DFT results

According to r2SCAN, Be4Si [I4/m] has a volume per atom of 9.5 Å^3/atom.
According to r2SCAN+U, CuPdO3 [P-1, triclinic] has a volume per atom of 10.5 Å^3/atom.
According to r2SCAN+rVV10, In2Ga2GeSiAs4 [Imm2, orthorhombic] has a volume per atom of 24.3 Å^3/atom.
According to r2SCAN, ilmenite-type zinc tin trioxide has a volume per atom of 11.4 Å^3/atom.